{"formula": "F3ISn2", "sg": "Cmcm, No. 63", "xc": "r2SCAN+D3(BJ)", "remark": "doubtful", "mean electron effective mass [m_e]": 0.42}
{"formula": "GeO8SiTiZr", "sg": "I-4m2, No. 119", "case": "at a pressure of 10 GPa", "xc": "GGA-PBEsol", "lattice constant a [Å]": 6.391, "lattice constant c [Å]": 6.117, "density [g/cm³]": 4.889, "mean distance to the nearest neighbour [Å]": 1.756}
{"formula": "Rh2SnV", "sg": "Fm-3m, No. 225", "xc": "WC", "net magnetic moment [μB/atom]": 0.6}
{"formula": "Ruddlesden-Popper O4Sr2Zr", "case": "-1.5% isotropic strain within the (001) plane", "xc": "HSE06@PBE", "theoretical band gap [eV]": 5.3}